Computed values

amorphous SiO2 with 4.1 OH/nm², band of the Mo-Cl stretch of Cl bonded to Mo (one mode per cell) at the reacting site after the step O-H* + (O)2MoCl3* → (O)3MoCl2* + HCl (earlier: MoCl5 binds at O-H and loses Cl as HCl, then the grafted group loses Cl as HCl to another O-H), cell covering 1.5 square nanometres | rev-vdW-DF2 (remark: such values missed their lab check in r2SCAN+rVV10; one small patch, and a learned potential made the glass; the product may have lower forms; less sure, as it couples to atoms that were held) | harmonic frequency: 419 1/cm